DFT results

PtTiSnSe₆ in P3̄1c, trigonal by HSE06+D3(BJ) => calculated band gap 0.75 eV